First-principles data

Calculations on an antipolar Pbca HfO2 (001) slab in vacuum (6 cation layers) (10.0 × 5.2 × 5.0 Å cell setting, +1.5% equibiaxial strain, adsorbate-free) with one-shot HSE06 on r²SCAN+rVV10 orbitals and geometries (remark: this method missed its lab check; the k-mesh can miss a band edge) yield a mean bulk-based ionization potential (IP) of the top and bottom surfaces of 8.18 eV.